First-principles data

trigonal CdPb$_3$Zn$_4$Se$_8$ [#156] by r2SCAN meta-GGA -> mean electron effective mass 0.94 m_e
C20H8S2 [P21/c], at 3 GPa by DFT-LDA -> mean electron effective mass 3.16 m_e
fcc Ar [#225], pressurized to 3 GPa by sX-LDA -> mean electron effective mass 0.49 m_e; vs experiment: Ar (solid, Fm-3m) at ambient pressure: electron mass = 0.45 m_e (from Wannier series of methyl iodide impurity, impurity absorption spectra)
trigonal ordered W$_{0.5}$Mo$_{0.5}$Se$_{0.75}$Te$_{1.25}$ [#156], (0001) biaxial strain, ε = -1.5% by rev-vdW-DF2 -> mean electron effective mass 0.47 m_e
monoclinic Cu$_2$SiSe$_3$ [#9] by DFT (PBEsol) (remark: doubtful: the gap is so narrow that the bands may be inverted) -> mean electron effective mass 0.06 m_e
orthorhombic PbH$_3$Br [#36], pressurized to 2.5 GPa by r2SCAN meta-GGA -> mean electron effective mass 0.31 m_e
tetragonal RaAgSF [#129], uniaxial ε_[001] = +3%, ε$_⊥$ = 0 by DFT (PBEsol) -> mean electron effective mass 0.25 m_e
triclinic C$_6$H$_4$BrNO$_2$ [#1], pressurized to 2 GPa by PBEsol+D3(BJ) -> mean electron effective mass 3.93 m_e